La4Si3 (100) surface [I-43d, #220] by r²SCAN → work function φ 1.99 eV
bcc V (321) surface by GGA-PBEsol → work function φ 4.27 eV; vs measured: V (Im-3m): work function 4.12 eV (thermionic)
Zr4HfC4 (011) surface [P-1, #2] by r²SCAN → work function φ 2.90 eV
Nb4GaB [P4/mcc], (332) surface by r²SCAN → work function φ 4.24 eV
TiW3 [Fm-3m], (210) surface by r²SCAN → work function φ 4.17 eV
Al5Ni2Ca (103) surface [Immm, #71], nonmagnetic calculation by r²SCAN → work function φ 4.12 eV
Ta2SeS2 (10-1) surface [P21/m, #11] by r²SCAN → work function φ 4.53 eV
W2Si (131) surface [Fddd, #70] by r²SCAN → work function φ 4.33 eV